formula, space group, case, method, result
potassium hexafluoroaluminate, I4/m, -, r²SCAN, me* 0.55 mₑ
TiMnCo4Pb2, P4/nmm, fixed TiMnCo4Sn2 cell, AM05, theoretical band-gap energy 0.00 eV